## interface of Zn0.875Cd0.125S0.6875Te0.3125 with GaAs on a (110) GaAs substrate
HSE06 with spin–orbit coupling results
valence band offset E_v(Zn0.875Cd0.125S0.6875Te0.3125) − E_v(GaAs): -0.629 eV
computed band gap of Zn0.875Cd0.125S0.6875Te0.3125: 1.933 eV
computed band gap of GaAs: 1.304 eV